At the RPBE on r2SCAN geometries level, one impact of a neutral 25 eV Cl atom on clean Si(100) surface with the p(2×2) buckled-dimer reconstruction (perpendicular incidence, nominal impact point 0.1 Å from the topmost Si, incidence axis 0.10 Å from Si in the top layer and 1.82 Å from Si 1.4 Å below that layer, Ts = 0 K) (remark: not checked against measurements; one trajectory, not a mean) shows a lasting energy change (of the relaxed slab holding the Cl and whatever left it, at rest, over the untouched slab and the free projectile) of 3.19 eV.